crystal, symmetry, case, theory, remark, result
amorphous InGaZnO4 of low density (5.24 g/cm³), -, "O atom (bonded to 1 In and 2 Ga at 1.82 to 2.25 Å), defect-free, quenched sample 6", r²SCAN with semicore states, such values missed their lab check; a learned potential made the glass, oxygen-17 quadrupolar coupling C_Q 4.93 MHz
CH₃NC* + O* → CH₂NC* + OH* step on the (0001) surface of Ru, -, -, harmonic transition-state theory on r²SCAN+rVV10//rev-vdW-DF2, the same calculation in rev-vdW-DF2 missed its lab check on barriers, "log10 k_fwd (s⁻¹ per site, unit coverages) at 200 °C -1.4; log10 k_fwd (s⁻¹ per site, unit coverages) at 300 °C 1.0; log10 k_fwd (s⁻¹ per site, unit coverages) at 400 °C 2.6; log10(k_rev/s⁻¹) at 300 °C, per site at unit coverages 7.6"
a-HfO₂ with a surface OH coverage of 6.7 per nm², -, "reaction HfCl4 → HfCl3* + Cl* at a full inhibitor layer of ethanol (bound by EtOH + OH* → C2H5O* + H2O; 5.9 per nm²), less one molecule per cell,, surface cell area 1.19 nm²", r²SCAN+rVV10, one patch of a glass that a learned potential made, "Bader atomic charge of the O atom taking part in the reaction, at the transition state -1.36 e; Bader atomic charge of the Cl atom taking part in the reaction, at the transition state -0.71 e"
a-Ga-Zn-O (cation ratio Ga:Zn = 1:1), -, "Zn atom (with a share of the trapped electrons; neighbours O at 2.02, 2.03 and 2.47 Å; nearest metal Zn at 2.41 Å; 2.78 Å from the defect) at interstitial H (charge -1; as a hydroxyl; nearest metals Ga at 2.5 Å, Ga at 2.5 Å, Zn at 2.5 Å, Zn at 2.6 Å and Zn at 2.8 Å)", HSE06 on r²SCAN geometries, "such values missed their lab check; a learned potential made the glass; metals trap two of the electrons, and in HSE06 such forms are almost never as stable as charge +1; the sign means little, as η is near 1", C_Q(⁶⁷Zn) -34.1 MHz; η (EFG) 0.89
β-gallium(III) oxide, #12, "Cr substituting for Ga, Ga site with 6 O ligands, mean bond length 2.00 Å, net spin moment 1 μB when the charge is +2 and 2 μB when it is +1, metastable geometry at charge +2", r²SCAN, may be a broken-symmetry spin state; one charge would lose its carrier to a band; such energies were too low in their lab check, "vertical PL energy, conduction band electron captured by the defect at q = +2 2.55 eV"
gas-phase reaction BMe2(CH2Ph) → BMe2 + CH2Ph, -, -, a collision-limit estimate on CCSD(T)//PBE0-D3(BJ), not checked against measurements, "maximum possible log10 k∞ at 200 °C, k∞ in s⁻¹ -22.3; maximum possible log10 k∞ at 300 °C, k∞ in s⁻¹ -14.9; maximum possible log10 k∞ at 400 °C, k∞ in s⁻¹ -9.7"
"monoclinic ZrO₂, space group P21/c, with La on 6.25% and Ta on 6.25% of cation sites", -, "+2% biaxial strain relative to the polar phase's (001) plane, lowest-energy orientation for this phase, one Zr₂₈La₂Ta₂O₆₄ SQS cell", r²SCAN+rVV10, -, effective number of nearest neighbors of O 3.3; average length of bonds to O 2.141 Å
conversion of surface-bound cyclopentadienyl into surface-bound cyclo[CCHCHCHCH] and an adsorbed hydrogen atom on the Ni/Si-terminated (111) face of NiSi, -, -, harmonic transition-state theory on optB88-vdW//rev-vdW-DF2, the same calculation in rev-vdW-DF2 missed its lab check on barriers, "200 °C forward rate constant, log10(k/s⁻¹) -2.8; 300 °C forward rate constant, log10(k/s⁻¹) 0.1; 400 °C forward rate constant, log10(k/s⁻¹) 2.1; log10(k_rev/s⁻¹) at 300 °C, per site at unit coverages 0.9"
GaSb, F-43m, "coherent twin boundary on (111), a rotation twin, under 3% tensile strain along the plane's normal, counting the work against that constant stress", r²SCAN, not checked against measurements, fault energy per unit area 18.5 mJ/m²
molybdenum, #229, "self-supporting film (orientation (110), thickness 1.78 nm), 8 monolayers, 300 K, transport along [1-1-1], projected onto atomic spheres", r²SCAN, -, fraction of the ballistic conductance carried by layer 1 from the top 18.8 %; fraction of the ballistic conductance carried by layer 2 from the top 10.0 %; fraction of the ballistic conductance carried by layer 3 from the top 10.7 %; fraction of the ballistic conductance carried by layer 4 from the top 10.5 %
"In-Ga-Zn oxide (amorphous, 1:1:4 metal atomic ratio)", -, "Ga atom (bonded to 4 O; 3.97 Å from the defect) (the lower in coupling of 2 such) at an O vacancy holding one H (charge -1; as H on metal; the missing O was bonded to 4 Zn; nearest metals Zn at 1.5 Å, Zn at 1.7 Å, In at 2.1 Å, Zn at 2.7 Å and Zn at 3.3 Å)", HSE06 on r²SCAN geometries, "such values missed their lab check; a learned potential made the glass; it may ionize in a larger cell; metals trap two of the electrons, and in HSE06 such forms are almost never as stable as charge +1", C_Q(⁷¹Ga) 9.5 MHz
α-GeTe, R3m, "N on Te's site, with the pure elements as reservoirs", HSE, not checked against measurements, "formation energy for E_F in the middle of the band gap 1.48 eV; energetically most favorable charge state, Fermi level halfway between VBM and CBM -1 e; ΔE_f(q = -1) with the Fermi energy at the VBM 1.84 eV"
polar orthorhombic (Pca21) HfO2 with Al on 12.5% of the cation sites and F on 6.25% of the anion sites, -, "stress-free, one quasi-random Hf28Al4O60F4 cell, uniform polarization reversal through the tetragonal structure", LDA, not checked against measurements; a more distorted form of the stress-free polar phase is lower; the tetragonal structure is distorted, "barrier height for polarization switching 48.1 meV per formula unit; energy of the polarization-reversed state with respect to the starting state, for a fixed dopant arrangement 26.6 meV per formula unit; P_sp (half the switching charge along c) 45.7 μC/cm²"
amorphous In-Ga-Zn oxide (In:Ga:Zn = 1:3:2), -, "O atom (bonded to 1 In, 1 Ga and 1 Zn; 3.36 Å from the defect) at interstitial H (charge -1; as H on metal; nearest metals Zn at 1.8 Å, In at 1.8 Å, Ga at 2.6 Å, Zn at 2.9 Å and Zn at 3.0 Å)", r²SCAN, such values missed their lab check; a learned potential made the glass; usually not the lowest form at this charge, oxygen-17 quadrupolar coupling C_Q 5.74 MHz; η (EFG) 0.47
clean CoSi₂(111) surface with Si–Co–Si trilayer termination, -, "N atom (in C3H10AlN; bonded to 3 C and Al) of reacted AlH3(NMe3) (split into C3H11AlN (on Co and Si) and H (on Co)), at a coverage of 0.91/nm²", RPBE ΔSCF on r²SCAN+rVV10 geometries, not checked against measurements; other products may be lower; the hole is probably overscreened in this small cell, "core-level N 1s binding-energy shift (relative to N bonded to 3 C and Al in gaseous AlH3(NMe3), after adding the adsorbate-free surface's work function) -0.07 eV"
beta-silicon nitride, -, "complex formed by the H interstitial and Si on the N site, charge -1, spin 1/2, on the N site with 3 Si at a mean 1.74 Å, about C1 symmetry, nucleus: N with 3 Si at 1.71 to 1.77 Å, 3.26 Å from the atom with the most spin", HSE, this charge is never the stable one, p-projected spin magnetization within the atom's PAW sphere 0.014 electrons